Calculated properties

Q: What does PET-MAD-S 1.6 (machine-learned potential) give for monoclinic Rb2K2Se3S3 in Cm (remark: without LO-TO splitting)?
A: The highest-frequency Γ mode without LO–TO splitting is 440 1/cm.

Q: What does r²SCAN+rVV10 give for monoclinic GaB3N2P2 in Cm?
A: The average DOS within approximately ±0.2 eV of the Fermi level is 0.148 states/eV per atom.

When KI (Fm-3m) at ambient pressure is measured, the band gap is 6.17 eV.
Q: What does PBE+D3(BJ) give for KI in P63/mmc (at 1 GPa)?
A: The computed direct band gap is 4.073 eV.

Q: What does PET-MAD-S 1.6 (machine-learned potential) give for tetragonal In4Te2SeS in I-4m2 (+1.5% biaxial strain in the (001) plane)?
A: The strain-induced change in total energy is 3.022 meV atom⁻¹ and the direction-averaged in-plane stress σip (positive for tension) is 1.136 GPa.

Q: What does GGA-PBEsol give for hexagonal WN2 in P63/mmc (remark: without LO-TO splitting)?
A: The highest-frequency Γ mode without LO–TO splitting is 1145 1/cm.

Q: What does HSE give for orthorhombic GeSiO4 in Cmmm?
A: The computed band gap is 4.74 eV.

Q: What does GGA-PBE give for a 2D sheet of LiBiCl4 (-0.75% biaxial strain in its plane)?
A: The nearest-neighbor distance averaged over all atoms is 2.677 Å, the vertical distance between the top and bottom atoms is 3.141 Å, the min. Cl–1NN distance is 2.625 Å and the longest Cl–X distance (X = first-shell neighbor) is 2.772 Å.

Task: estimate the PET-OMat-S (machine-learned potential) result for orthorhombic V2HfTa2C5 in Immm (+0.8% biaxial strain in the (010) plane).
Answer: cell volume per atom 10.8 Å³/atom

Q: What does MACE-MPA-0+D3(BJ) (machine-learned potential) give for rhombohedral CdZnSn2O6 in R3 (R3 order with 46% unlike pairs)?
A: The cell volume per atom is 12.4 Å³/atom.

Q: What does GGA-PBEsol give for a 2D sheet of WMoS2Te2 (+1% biaxial strain in its plane)?
A: The computed band gap is 1.28 eV.

Q: What does GGA-PBEsol give for tetragonal CdMnO3 in I4/mcm?
A: The cell volume per atom is 10.1 Å³/atom.

Q: What does GGA-PBE give for hexagonal BAs in P63/mmc?
A: The formation energy is 0.98 eV per atom.